DFT results

tetragonal In5As3Sb2 [I-4m2, no. 119], (100) surface, 8.9 Å film / DFT-LDA (remark: doubtful: it includes the strain energy of another functional's geometry) / surface energy γ: 0.6 J m⁻²
NbSiC2 [P63mc], (11-20) surface, 6.4 Å film / GGA-PBE (remark: doubtful: it includes the strain energy of another functional's geometry) / surface energy γ: 1.5 J m⁻²
Ni [Fm-3m], (111) surface, 6.0 Å film / ADP (force field) / surface energy γ: 2.0 J m⁻²; vs measured: Ni (Fm-3m): mean surface energy = 2.385 J/m² (high temperature, printed temperature unit doubtful)
tetragonal LiGaS2 (lithium thiogallate) [I-42d, no. 122], (110) surface, 4.0 Å film / SevenNet-0 (machine-learned potential) / surface energy γ: 0.3 J m⁻²
L11 CoPt [R-3m], (10-10) surface, 4.6 Å film / GGA-PBEsol / surface energy γ: 2.3 J m⁻²
monoclinic Ba2CaB2O6 [C2/m, no. 12], (100) surface, 4.2 Å film / GGA-PBEsol / surface energy γ: 0.9 J m⁻²
rock-salt HfN [Fm-3m], (001) surface, 9.1 Å film / GGA-PBE / surface energy γ: 1.5 J m⁻²
Pd7Ga3 [C2/m], (010) surface, 4.1 Å film / r²SCAN (remark: doubtful: it includes the strain energy of another functional's geometry) / surface energy γ: 1.5 J m⁻²
orthorhombic CrTaO4 (chromium tantalate) [Cmmm, no. 65], (100) surface, 9.8 Å film / PET-OMat-S (machine-learned potential) / surface energy γ: 2.0 J m⁻²
monoclinic ScBN2 [C2/m, no. 12], (100) surface, 10.1 Å film / GGA-PBE / surface energy γ: 1.6 J m⁻²
orthorhombic SiO2 (silica) [Pna2_1, no. 33], (010) surface, 7.1 Å film / rigid-ion Morse (force field) (remark: doubtful) / surface energy γ: 2.0 J m⁻²; vs measured: SiO2 (amorphous): mean surface energy = 0.27 J/m² (surface enthalpy)
Li5Mg [P-62m], (10-10) surface, 9.1 Å film / RPBE (remark: doubtful: it includes the strain energy of another functional's geometry) / surface energy γ: 0.5 J m⁻²
CuZnSe2 [R3m], (11-20) surface, 5.9 Å film / SevenNet-0 (machine-learned potential) / surface energy γ: 0.3 J m⁻²
TaVN2 [Imm2], (100) surface, 4.3 Å film / MACE-MPA-0 (machine-learned potential) / surface energy γ: 2.1 J m⁻²
hexagonal HfZr3N4 [P-6m2, no. 187], (11-20) surface, 6.3 Å film / GGA-PBEsol / surface energy γ: 2.8 J m⁻²
thortveitite (scandium disilicate), (110) surface, 5.1 Å film / PET-OMat-S+D3(BJ) (machine-learned potential) / surface energy γ: 1.2 J m⁻²